First-principles data

transition-state theory on RPBE with r2SCAN+rVV10's prefactor run on individual Mo atom on the (100) surface of Au (remark: the same calculation in r2SCAN+rVV10 missed its lab check on barriers; the adatom is metastable, as it's lower once it enters or rearranges the surface; functionals disagree on its spin; the prefactor is assumed, and may be tenfold off; only a scale, as the barrier is under 3 kT) finished: Γex per path for adatom exchange with a surface atom at 25 °C = 2e+11 s⁻¹, Γex per path for adatom exchange with a surface atom at 100 °C = 3.6e+11 s⁻¹, Γex per path for adatom exchange with a surface atom at 250 °C = 6.8e+11 s⁻¹, Γex per path for adatom exchange with a surface atom at 400 °C = 9.7e+11 s⁻¹
HSE06+rVV10 on r2SCAN+rVV10 geometries run on one Sc atom on free-standing monolayer 1H-WSe2 with one Se vacancy in the upper face (remark: not checked against measurements) finished: crossing barrier from the upper face to the lower face, with the landed adatom as initial state = 4.25 eV, through-sheet diffusion barrier from below, starting at the landing site = 1.33 eV
r2SCAN run on P segregant at the Ti-terminated Mo(110)/TiN(111) coincidence interface, solute at the most compressed of the Mo sites, 0.98 nm² of interface per solute, matching 14:13 surface unit cells, rotated 0.8°, TiN at 0.2% and -2.7% strain (remark: not checked against measurements; an idealized interface, with no sites tried inside the TiN) finished: segregation energy from substitutional solution in bulk molybdenum (negative when the solute is bound) = -0.02 eV
rev-vdW-DF2 run on dissociation of adsorbed SiHCl into adsorbed SiCl and H on Mo(110) finished: d(Si–H) at the transition state for the bond being cleaved = 2.08 Å, ν‡ (magnitude of the imaginary frequency, fixed slab) = 430 cm⁻¹, Bader charge on the adsorbate in the transition state (net) = -0.51 e, zero-point energy correction to the forward activation energy = -0.05 eV
r2SCAN run on amorphous In-Zn oxide (In:Zn = 1:1), O atom (bonded to 1 In and 3 Zn; 3.02 Å from the defect) at interstitial H (charge -1; as H on metal; nearest metals Zn at 1.7 Å, Zn at 1.8 Å, In at 2.2 Å, Zn at 3.3 Å and Zn at 3.3 Å) (remark: not checked against measurements; a learned potential made the glass; usually not the lowest form at this charge; includes a lasting rearrangement of the glass; without the cell's charged background, about 0.2 eV higher per unit of positive charge; with the core hole its sign may differ) finished: initial-state ΔBE(O 1s) vs. the O mean in the defect-free film = 0.19 eV, initial-state O 1s core-level binding energy shift relative to the same atom in the defect-free structure = 0.18 eV
ωB97M-V with measured sublimation enthalpies and rev-vdW-DF2's formation energy of the solid run on reaction NiCp2(g) + 1/2 Si2H6(g) → NiSi(s) + 2 CpH(g) + 1/2 H2(g) (remark: this method missed its lab check) finished: reaction enthalpy ΔH at T = 298 K = -2.04 eV
r2SCAN ΔSCF on r2SCAN+rVV10 geometries run on α-cristobalite SiO2(101) with 4.9 single silanols per nm², C atom (in C4H12N2Si; bonded to 2 H and N) of the adsorbed product of the step O-SiH(NMe2)2* + H → O-SiH(NMe2)(NMeCH2)* + H2 (earlier: SiH(NMe2)3 binds at O-H and loses NMe2 as HNMe2), coverage 0.61 per nm² (remark: its lab check passed, but had no case like this; the product may have lower forms; about the mean of a spin-split line) finished: EB(C 1s) (adsorbate-free surface E_vac = 0, calibrated to one experimental line) = 290.50 eV
PBEsol run on ZnInGaO4 (space group R3m), ordered arrangement assumed, O-site local environment: 1 × Zn, 3 × In finished: distance between O and its nearest Zn neighbour = 1.97 Å, O–Zn stretching force constant for the nearest Zn atom = 5.4 eV/Å², distance between O and its 3 nearest In neighbours = 2.19 Å, stretching force constant between oxygen and each of its 3 nearest indium atoms = 4.2 eV/Å²
r2SCAN run on N_O in amorphous In-Ga oxide (In:Ga = 1:1), at the oxygen site bound to gallium at 1.82 and 2.01 Å and to indium at 2.16 and 2.20 Å prior to defect formation (remark: a learned potential made the glass; not checked against measurements, and a related check on crystals missed; a single hole may be bound too weakly; one site in one model; includes a lasting rearrangement of the glass) finished: (0/-) thermodynamic transition level below the conduction band edge = 0.48 eV, (0/-) thermodynamic transition level above the valence band edge = 1.00 eV
r2SCAN+rVV10 on r2SCAN geometries run on excess Co atom in non-crystalline SiO2, charge -1, Fermi level at the gap centre, ⟨lowest-energy site⟩ averaged over the simulation cells (remark: not checked against measurements; a learned potential made the glass) finished: solution energy relative to bulk Co = 4.88 eV, solution energy with a gas-phase Co atom as reference = -0.02 eV
ωB97X-D3(BJ) run on gaseous AcOEt, name: ethyl acetate finished: E_ZPE = 3.236 eV
HSE06 at r2SCAN's lattice run on alpha-Al2O3, Ga(Al)–H(i), charge -1, C3 symmetry, local vibrational mode: the 2nd highest of 2, a bend or wag of H across its bonds to Ga and Al, 2-fold degenerate finished: harm. freq. = 1297 cm⁻¹